First-principles data

When H_i near the SiO2/4H-SiC interface, polar (0001) and (000-1) faces (1.2 Å into the amorphous SiO2 from interface 1, the Si face, (0001), of 4H-SiC against SiO2, bonded to 1 C at charge +2, bonded to 1 Si at charge -1) is calculated with hybrid DFT (HSE06) (remark: one site in one model; this method missed its lab check), the defect level (+1/0) above E_V of 4H-SiC is 1.65 eV, the depth of the +1/0 charge transition level below the conduction band edge of 4H-SiC is 1.48 eV, the (+1/0) charge transition level above the a-SiO2 VBM is 3.88 eV and the trap level (+1/0) below E_C of a-SiO2 is 3.59 eV.